r2SCAN+rVV10 predicts that a polar Pca2_1 HfO₂(001) slab between the (110) faces of two molybdenum electrodes shorted together (8 cation planes thick, bcc Mo strained to fit the film, abrupt single-domain model, polarization counted from cubic fluorite, with 1/2 N added for each outermost cation at its top interface, polarized away from the top interface, at the interface that the polarization points toward) (remark: not checked against measurements) has a 2D density of O(film)···Mo(electrode) close contacts of 8.9 per nm², a d_min(O_film–Mo_electrode) of 2.07 angstrom, an average O(film)–Mo(electrode) contact distance of 2.14 angstrom, a 2D density of Hf(film)···Mo(electrode) close contacts of 28.0 per nm², a d_min(Hf_film–Mo_electrode) of 2.81 angstrom and an average Hf(film)–Mo(electrode) contact distance of 3.23 angstrom.